Simulation summary

* 4H-CdBr2, 2D slab, 1L: rVV10 (remark: doubtful) hole effective mass (harmonic mean over directions) 0.892 m_0
* Hf3Ni7 (space group P-1), Ti substituting for Hf (12-fold site), 8.33% Ti: hybrid DFT (HSE06) density of states N(E) averaged over approximately E_F ± 0.4 eV 0.418 states/eV per atom
* CdAs2 (space group I4122, No. 98), W replacing Cd, 1/8 substitution: DFT (PBEsol) substitution energy 3.48 eV
* Al2Rh4FeMn (space group P4/mmm, No. 123), Co replacing Mn, 1/4 substitution: DFT (PBEsol) density of states N(E) averaged over approximately E_F ± 0.4 eV 0.611 states/eV per atom, spin polarisation near the Fermi level -38.46 %, total spin moment m_s of the cell 33.94 μ_B, highest spin magnetic moment among all atomic sites 3.635 μ_B
* NaAlSi (space group P4/nmm), neutral Na vacancy, 24-atom cell: DFT (r2SCAN) mean outward displacement of first-shell atoms from the defect site -0.047 Å, largest atomic shift in the host crystal 0.112 Å
* TiMnFe2Ir2Al2 (space group P-4m2), Ru substituting for Fe, 1 in 8: DFT-LDA density of states N(E) averaged over approximately E_F ± 0.4 eV 0.509 states/eV per atom, spin polarisation near the Fermi level 70.69 %, total spin moment m_s of the cell 12.04 μ_B, highest spin magnetic moment among all atomic sites 2.628 μ_B
* Zr2TiC3 (space group I4/mmm), neutral H interstitial, 30-atom cell, from the pure elements: hybrid DFT (HSE06) (remark: doubtful: it includes the strain energy of another functional's geometry) formation energy 0.39 eV
* Ta2VRu5 (space group Pbam), (100) surface, 13.3 Å film: r2SCAN+SOC (remark: doubtful: it includes the strain energy of another functional's geometry) surface energy σ 3.12 J/m^2
* BaAu4Bi (space group F-43m), Ga substituting for Au, 1 in 16: DFT (PBEsol) density of states N(E) averaged over approximately E_F ± 0.4 eV 0.268 states/eV per atom
* Rb2MgClBr3 (space group Immm), (100) surface, 5.0 Å film: hybrid DFT (HSE06) surface energy σ 0.14 J/m^2
* Ag2BaGeSeS3 (space group Cm, No. 8): DFT (r2SCAN) volume per atom 24.5 Å^3/atom
* MgPtAgGa (space group F-43m), (110) surface, 11.1 Å film: r2SCAN+SOC WF 4.45 eV